First-principles data

formula	case	functional	remark	quadrupole coupling C_Q of ¹¹⁵In [MHz]
a-In2O3	In atom (bonded to 5 O; 2.62 Å from the defect) at interstitial H (charge -1; as a hydroxyl; nearest metals In at 2.5 Å, In at 2.5 Å, In at 2.6 Å, In at 2.8 Å and In at 2.8 Å)	LAK on r2SCAN geometries	such values missed their lab check, which had only other elements; a learned potential made the glass; it may ionize in a larger cell; metals trap two of the electrons, and in HSE06 such forms are almost never as stable as charge +1; includes a lasting rearrangement of the glass	-219